First-principles data

[RPBE//rev-vdW-DF2] BH3 on the (0001) surface of ruthenium precovered with 6.9 chlorine atoms per nm², supercell area of 1.02 nm² (remark: the same calculation in rev-vdW-DF2 missed its lab check on clean surfaces): chemisorption or physisorption energy (negative if bound) = -0.79 eV, change in E_ads with respect to the pristine surface (positive = less strongly bound) = 1.58 eV
[RPBE//rev-vdW-DF2] 1,3-cyclohexadiene on Mo(110) at a precoverage of 2.7×10¹⁴ CH2CHCH2 cm⁻², 1.12 nm² cell, chd: 1,3-cyclohexadiene (remark: the same calculation in rev-vdW-DF2 missed its lab check on clean surfaces): chemisorption or physisorption energy (negative if bound) = 0.11 eV, change in E_ads with respect to the pristine surface (positive = less strongly bound) = 1.11 eV